Computed values

Crystal & Space group & Case & Method & net magnetic moment μ [μB/atom] \\
\hline
Cr$_2$Fe & #164 & - & r2SCAN & 0.86 \\
LiMnAu2 & Fm-3m & spins parallel & PBEsol & 1.07 \\